Computed values

When LaMnIrP2 in F222 is calculated with MACE-MPA-0 (machine-learned potential), the lowest optical phonon at the zone centre (negative if imaginary) is 35.57 cm⁻¹. When Co2NiCuAl4 in Pmm2 is calculated with hybrid DFT (HSE06), the lowest optical phonon at the zone centre (negative if imaginary) is 71.61 cm⁻¹.